First-principles data

formula	case	functional	remark	result
NH3 on Cl-precovered Rh(111) (4.0 Cl/nm²)	simulation cell of 1.01 nm² in the surface plane	rev-vdW-DF2	-	net charge of the adsorbed species by Bader analysis 0.20 e; adsorbate-induced work function change -0.60 eV; highest harmonic wavenumber of the adsorbate 3445 cm⁻¹
EtI adsorbed on Ru(0001), with a quarter layer of O in hcp hollows (2×2)	adsorbed without dissociation, 0.99/nm²	r2SCAN+rVV10	-	net charge of the adsorbed species by Bader partitioning 0.19 e; work function shift upon adsorption -1.02 eV
AlMe3 adsorbed on amorphous SiO2 with 4.1 Si-CH3 per nm²	adsorbed without dissociation, 0.69/nm²	r2SCAN+rVV10	one small patch, and a learned potential made the glass; at best metastable, as a reacted form is lower in r2SCAN+rVV10	net charge of the adsorbed species by Bader partitioning 0.02 e; vacuum-level change caused by the adsorbate 0.60 eV
CH3OH on F-precovered Mo(110) (7.1 F/nm²)	simulation cell of 1.12 nm² in the surface plane	rev-vdW-DF2	-	net charge of the adsorbed species by Bader analysis 0.10 e; adsorbate-induced work function change -0.87 eV; highest harmonic wavenumber of the adsorbate 3160 cm⁻¹